an O vacancy near the interface of SiO2 on the polar faces of 4H-SiC, 5.0 Å into the amorphous SiO2 from interface 1, the Si face, (0001), of 4H-SiC against SiO2, at a site bonded to 2 Si; r2SCAN (remark: one site in one model; one charge is only metastable; the same calculation in HSE06 missed its lab check); trap energy ET − EV for the +2/0 transition, with EV of 4H-SiC: -0.46 eV; trap energy ET − EV for the +1/0 transition, with EV of 4H-SiC: -0.94 eV